Simulation summary

YRhGa₃ (Pm3̄m, #221) by r²SCAN → average Bader volume of Y 14.8 Å3, average Bader volume of Rh 19.8 Å3, average Bader volume of Ga 17.4 Å3
Na₂Cr₂US₆ (C2/m, #12) by r²SCAN → average Bader volume of Na 9.5 Å3, average Bader volume of Cr 10.0 Å3, average Bader volume of U 18.9 Å3, average Bader volume of S 29.0 Å3
Bi₂Hg₃S₂Cl₈ (C2/m, #12) by r2SCAN+rVV10 → average Bader volume of Bi 20.4 Å3, average Bader volume of Hg 23.1 Å3, average Bader volume of S 25.1 Å3, average Bader volume of Cl 29.3 Å3
La₈Zn₂In (C2/m, #12) by r²SCAN → average Bader volume of La 30.7 Å3, average Bader volume of Zn 30.9 Å3, average Bader volume of In 41.8 Å3
C₁₃H₂₀O₂ (Cc, #9) by r2SCAN+rVV10 → average Bader volume of C 8.2 Å3, average Bader volume of H 6.8 Å3, average Bader volume of O 15.3 Å3
LiMnUSe₄ (Imma, #74) by r2SCAN+rVV10 → average Bader volume of Li 4.0 Å3, average Bader volume of Mn 12.0 Å3, average Bader volume of U 20.0 Å3, average Bader volume of Se 33.7 Å3
CoTcF6 (R-3) by r2SCAN+U → average Bader volume of Co 9.1 Å3, average Bader volume of Tc 10.5 Å3, average Bader volume of F 14.2 Å3
PrNiGa (Pnma, #62) by r²SCAN → average Bader volume of Pr 20.9 Å3, average Bader volume of Ni 17.5 Å3, average Bader volume of Ga 19.4 Å3
Am(HF)(BF₄)₂F (P2₁/m, #11) by r²SCAN → average Bader volume of Am 16.6 Å3, average Bader volume of B 1.0 Å3, average Bader volume of H 0.9 Å3, average Bader volume of F 14.9 Å3
AgFe(SeO₄)₂ (C2/m, #12) by r2SCAN+U → average Bader volume of Ag 19.4 Å3, average Bader volume of Fe 7.5 Å3, average Bader volume of Se 8.4 Å3, average Bader volume of O 14.9 Å3
La₃BC₂F₂ (Pnma, #62) by r²SCAN → average Bader volume of La 22.2 Å3, average Bader volume of B 12.3 Å3, average Bader volume of C 17.0 Å3, average Bader volume of F 14.2 Å3
Mn6FeCo5 (Immm) by r²SCAN → average Bader volume of Mn 10.9 Å3, average Bader volume of Fe 13.1 Å3, average Bader volume of Co 12.7 Å3
PdCu₄Ga (P3̄m1, #164) by r²SCAN → average Bader volume of Pd 15.9 Å3, average Bader volume of Cu 11.7 Å3, average Bader volume of Ga 12.5 Å3
Ta3Mo (Immm) by r²SCAN → average Bader volume of Ta 17.1 Å3, average Bader volume of Mo 18.3 Å3
Ba₂PtH₆ (Cmce, #64) by r²SCAN → average Bader volume of Ba 26.0 Å3, average Bader volume of Pt 23.8 Å3, average Bader volume of H 9.1 Å3
ThOI (R3̄m, #166) by r2SCAN+rVV10 → average Bader volume of Th 21.9 Å3, average Bader volume of O 12.6 Å3, average Bader volume of I 43.5 Å3
CaFe2SnO6 (R3) by r2SCAN+U → average Bader volume of Ca 11.4 Å3, average Bader volume of Fe 7.9 Å3, average Bader volume of Sn 10.5 Å3, average Bader volume of O 12.9 Å3
C₄₀H₂₄F₄N₂O₈Ru₂ (P1̄, #2) by r2SCAN+rVV10 → average Bader volume of N 13.3 Å3, average Bader volume of H 6.5 Å3, average Bader volume of Ru 13.0 Å3, average Bader volume of C 10.3 Å3, average Bader volume of O 14.8 Å3, average Bader volume of F 16.0 Å3
La₅Si₂Sb (I4/mcm, #140) by r²SCAN → average Bader volume of La 27.9 Å3, average Bader volume of Si 30.0 Å3, average Bader volume of Sb 42.5 Å3
B2 potassium chloride by r2SCAN+rVV10 → average Bader volume of K 20.0 Å3, average Bader volume of Cl 32.0 Å3
Zr2Sn3 (C2/m) by r²SCAN → average Bader volume of Zr 17.4 Å3, average Bader volume of Sn 26.9 Å3
Ce₈TaS₁₇ (C2/m, #12) by r²SCAN → average Bader volume of Ce 18.6 Å3, average Bader volume of Ta 11.7 Å3, average Bader volume of S 26.2 Å3
Y₈NTe₄S₃ (R3̄m, #166) by r²SCAN → average Bader volume of Y 16.3 Å3, average Bader volume of N 19.4 Å3, average Bader volume of Te 38.5 Å3, average Bader volume of S 27.5 Å3
CsRbAlF₆ (P3m1, #156) by r²SCAN → average Bader volume of Cs 31.5 Å3, average Bader volume of Rb 25.6 Å3, average Bader volume of Al 3.0 Å3, average Bader volume of F 15.3 Å3